First-principles data

I_Te (next to 1 Bi and 5 Sn) in BiSn₄Te₅ (space group I4/m, tetragonal) (substitution level 1/15) was studied in r²SCAN, where its DOS near EF (about ±0.4 eV) equals 0.437 states/eV per atom.
Within OFR2, Te substituting for Se in Ta3WS6Se2 (space group Imm2) (1 in 4) is found to have a DOS near EF (about ±0.4 eV) of 0.497 states/eV per atom.
Neutral B_Ni (site 2 of 3) in Ni₇B₃ (space group P6₃mc, hexagonal) (calculated in a cell of 40 atoms) was studied in r²SCAN, where its DOS near EF (about ±0.4 eV) equals 0.603 states/eV per atom.
A neutral Rh vacancy in Rh3Bi2S2 (space group R-3m) (28-atom cell) was studied in HSE06, where its DOS near EF (about ±0.4 eV) equals 0.384 states/eV per atom.